{"formula": "Ni4Co8PdPt3", "sg": "P3m1", "xc": "PET-OMat-S (machine-learned potential)", "formation enthalpy [eV atom⁻¹]": 0.0}
{"formula": "WIrCo2 (001) surface", "sg": "Cmcm", "case": "8.3 Å thick layer", "xc": "DFT (r2SCAN)", "average DOS within approximately ±0.2 eV of the Fermi level [states/eV per atom]": 0.778, "DOS spin polarization near E_F [%]": -23.86, "maximum local spin moment [μ_B]": 1.371}